the reaction Ru(C2H5)Cp(CO)2* → RuCp(CO)2* + C2H5* on Ru(0001) precovered with 10.1 O per nm², 1.59 nm² cell
functional: r²SCAN+rVV10//rev-vdW-DF2
remark: the same calculation in rev-vdW-DF2 missed its lab check on clean surfaces' barriers
activation energy from the adsorbed reactant: 1.06 eV